Calculated properties

Sc2AlN (P6_3/mmc) by r2SCAN -> lattice parameter along the a axis 3.204 Å, c-axis length 14.51 Å
Ag2Cr2O7 (C2/m), Co_Ag, 1 in 6 by r2SCAN -> lattice parameter along the a axis 7.281 Å, lattice parameter b 8.946 Å, c-axis length 4.805 Å, mean dopant–neighbour distance over the 6 closest atoms 2.023 Å, ΔV/V (per-atom volumes) -3.854 %
Ba8Sr6Ir (R-3), K_Ba (12-fold site), 1 in 16 by r2SCAN -> lattice parameter along the a axis 11.80 Å, c-axis length 21.88 Å, mean dopant–neighbour distance over the 12 closest atoms 4.500 Å, ΔV/V (per-atom volumes) 0.274 %
Sr3MoO6 (R-3), K_Sr, 1 in 12 by HSE06 -> lattice parameter along the a axis 9.817 Å, c-axis length 11.47 Å, mean dopant–neighbour distance over the 6 closest atoms 2.650 Å, ΔV/V (per-atom volumes) 1.328 %